Computed values

| Formula | System | Theory | Remark | -2/-3 trap level above the InAs valence band edge [eV] |
|---|---|---|---|---|
| As vacancy near the Al2O3/In-terminated InAs(001) interface | 2.0 Å inside InAs from interface 1, the cation-terminated top InAs (001) surface capped by Al2O3 | DFT-r2SCAN | one site in one model; one charge is only metastable; includes a wider rearrangement of the stack; the same calculation in HSE06 missed its lab check | 0.90 |